{"formula": "Ag₂GeMgS₄", "sg": "I4̄", "case": "Ge(Mg) center", "xc": "r2SCAN with HSE06 band edges", "remark": "further charges may be stable", "zero-phonon line for electron capture in charge state +1 [eV]": 1.33, "Franck–Condon relaxation energy on electron trapping by the +1 charge state [eV]": 0.56, "average phonon energy ⟨ħω⟩ for electron trapping at a defect of charge +1 [meV]": 29, "classical electron capture barrier for charge state +1 [eV]": 0.26, "Eem (radiative e⁻ capture, initial charge +1) [eV]": 0.76, "300 K emission peak width (FWHM) for capture of a CBM electron by the +1 charge state [eV]": 0.42}